DFT results

MoO₂Cl₂ + Si → MoO₂Cl + SiCl reaction with all species adsorbed on Mo(111) / harmonic transition-state theory on rev-vdW-DF2 (remark: this method missed its lab check on barriers; a lower minimum than the products' lies just after the saddle) / lg(k_rev/s⁻¹) at 300 °C, site-normalised, unit coverages: 13.1